First-principles data

Cs2BeSiO4 (space group C2, monoclinic); r2SCAN+rVV10; mean atomic volume: 18 Å³/atom
Li3CuS2 (space group Ibam, orthorhombic); DFT (r2SCAN); mean atomic volume: 16 Å³/atom
Co3Ti2Br12 (space group Cm); r2SCAN+U+rVV10; mean atomic volume: 27 Å³/atom
SrNi2B2 (space group Cmcm, orthorhombic); DFT (r2SCAN); mean atomic volume: 15 Å³/atom